Computed values

DFT (r2SCAN) run on Cs4K2SbP [P-6m2], +2% uniaxial strain along [0001] (remark: doubtful) finished: hole eff. mass (directional harmonic avg.) = 1.626 m_e
hybrid DFT (HSE06) run on Cs4Ge2Cl4IBr3 [Amm2] (remark: doubtful: it includes the strain energy of another functional's geometry) finished: E_form = -1.48 eV/atom
PBEsol+DMFT run on Ba2CuO3 [Immm], +1.2% uniaxial strain along [010] finished: theoretical bandgap = 0.00 eV
DFT (r2SCAN) run on Mg2ZrTiO6 [R3, rhombohedral], (11-20) biaxial strain, ε = +2.4% (remark: doubtful) finished: average electron effective mass = 3.91 m_e